DFT results

Task: estimate the vdW-DF-cx result for Ta<sub>2</sub>Te(001) (#129).
Answer: work function 3.93 eV

Task: estimate the r2SCAN result for FeCo<sub>6</sub>(0001) (#148).
Answer: work function 5.09 eV

Q: What does r2SCAN give for the (110) surface of LaAgAl2 (Cmcm)?
A: The work function is 3.04 eV.

Task: estimate the LDA result for Ta<sub>5</sub>Mo(103) (#123).
Answer: work function 4.96 eV